Computed values

monoclinic ZrO₂, Ga substituting for Zr adjacent to Ta substituting for Zr, charge +1, spin 1/2, about C1 symmetry, nucleus: Zr with 7 O at 2.04 to 2.30 Å, 2.3 Å from the atom with the most spin; r2SCAN on HSE06 geometries (remark: a lower, rearranged state exists; the isotropic part lacks core polarization; in a test radical the isotropic part was over 25% off the all-electron value); axial ⁹¹Zr hyperfine coupling b (A∥ = a + 2b): 0.59 MHz
ordered Hf₀.₅Zr₀.₅O₂ (Pc), C substituting for O adjacent to Y substituting for Zr, polar orthorhombic phase, Hf and Zr in alternate (001) planes, charge 0, spin 1/2, on the O site with 2 Hf and 1 Zr at a mean 2.11 Å, about C1 symmetry, nucleus: Zr with 7 O at 2.00 to 2.27 Å and 1 C at 2.73 Å, 2.73 Å from the atom with the most spin; DD-PBE0 on HSE06 geometries (remark: this charge is never the stable one; the isotropic part lacks core polarization); axial ⁹¹Zr hyperfine coupling b (A∥ = a + 2b): -1.03 MHz